DFT results

formula & symmetry & system & functional & remark & result \\
\hline
Hg6SSe2Te3 & P1 & I substituting for Te (site 1 of 3), 1 in 9 & HSE06 hybrid DFT & - & computed energy gap between occupied and unoccupied states 0.000 eV \\
HfTi3Cr2Si4 & Amm2 & - & HSE06 hybrid DFT & doubtful: the cell and its end members may not have kept one structure & E_mix (ref. Hf2CrSi2 and Ti2CrSi2, both P4/mbm) 13.90 meV atom⁻¹ \\
(1 1 0)-oriented Ti4Ag3 surface & I4/mmm & 4.1 Å film & DFT (PBEsol) & - & work function φ 3.93 eV \\
(11-20)-oriented MgScCu2Ga2 surface & P-3m1 & 4.2 Å film & DFT-LDA & - & work function φ 4.47 eV \\
Ga2S2Te & I41md & I dopant on a S site, 1 in 16 & DFT-LDA & - & computed largest energy gap near the Fermi level 1.311 eV; computed energy gap between occupied and unoccupied states 0.000 eV \\
Ti2PdZn & F-43m & In dopant on a Zn site, 1 in 8 & r2SCAN meta-GGA & - & lattice parameter a 6.297 Å; ⟨d_NN⟩ (dopant site, 8-fold coordination) 2.806 Å; relative variation of the volume per atom 1.686 % \\
Mg2ZrPt3 & P-3m1 & neutral Pt vacancy (next to 5 Mg and 3 Zr), 36-atom cell & r2SCAN meta-GGA & - & average outward displacement of the defect's nearest neighbors -0.038 Å; maximum host-atom displacement 0.074 Å \\
In6GaAs5Sb2 & Cm & neutral As-on-In antisite (site 5 of 6), 42-atom cell, from the pure elements & DFT (PBEsol) & - & E_f 1.65 eV \\